First-principles data

At the r2SCAN meta-GGA level, TbRuSi (Pnma) shows a Tc (μ* = 0.10, no 4f moments) of 3.3 K and a Tc (μ* = 0.16, no 4f moments) of 1.3 K.

At the r²SCAN+rVV10 level, ordered Sr0.625Ca0.375Te (R-3m) (calculated at 300 K) shows a κph ∥ a of 5.5 W/m-K, a b-axis lattice thermal conductivity of 5.5 W/m-K and a κL,c of 6.4 W/m-K.